## amorphous Ga-Zn mixed oxide with a molar Ga-to-Zn ratio of 5:1, O atom (bonded to 3 Ga; 2.85 Å from the defect) at an O vacancy (charge 0; the missing O was bonded to 3 Ga; nearest metals Ga at 1.5 Å, Ga at 1.7 Å, Ga at 2.9 Å, Ga at 3.0 Å and Zn at 3.5 Å)
DFT-r2SCAN results
remark: such values missed their lab check; a learned potential made the glass
C_Q(¹⁷O): 5.01 MHz
electric field gradient asymmetry parameter: 0.87